Calculated properties

At the PBEsol level, orthorhombic Nb6WIr intermetallic (space group Amm2, orthorhombic) shows a density of states within about 0.4 eV of the Fermi level of 0.658 states/eV per atom, a shear modulus (Hill average) of 86.05 GPa, a Young's modulus (Hill average) of 229.1 GPa and a Poisson's ratio (Hill average) of 0.331.
According to r2SCAN, LaW17C18 (space group R3m) has a density of states within about 0.4 eV of the Fermi level of 0.281 states/eV per atom.
At the PBEsol level, a neutral C interstitial in Ba2Rh (space group P-3m1) (36-atom cell) shows a density of states within about 0.4 eV of the Fermi level of 0.608 states/eV per atom.
At the HSE06 level, a substitutional Ga impurity at the Al site in tetragonal ScAl2Si (scandium aluminum silicide) (space group P4/mmm, tetragonal) (1 of 16 replaced) shows a density of states within about 0.4 eV of the Fermi level of 0.324 states/eV per atom.
According to PBEsol, orthorhombic NbPd2 intermetallic (space group Fmmm, orthorhombic) (remark: doubtful: it relaxed to a cell whose proportions differ from the given one's by over 8%) has a density of states within about 0.4 eV of the Fermi level of 0.670 states/eV per atom, an elastic constant C11 of 232.4 GPa, an elastic constant C12 of 246.3 GPa, an elastic constant C13 of 156.9 GPa, an elastic constant C33 of 374.2 GPa and an elastic constant C44 of 84.27 GPa.
At the PBEsol level, a neutral Pd antisite on the Cu site in trigonal Pd2CuAl3 intermetallic (space group P-3m1, trigonal) (cell size N_atoms = 36) shows a density of states within about 0.4 eV of the Fermi level of 0.240 states/eV per atom.
At the optB88-vdW level, a substitutional P impurity at the S site in rhombohedral BaCu3S3 (barium copper sulfide) (space group R-3, rhombohedral) (1 of 12 replaced) shows a density of states within about 0.4 eV of the Fermi level of 0.633 states/eV per atom.
At the HSE06+D3(BJ) level, TaHf2S4TeSe (space group Cm) shows a density of states within about 0.4 eV of the Fermi level of 0.360 states/eV per atom and an energy of mixing from TaHf2S4Se2 and TaHf2S4Te2 in the Cm structure of -0.783 meV/atom.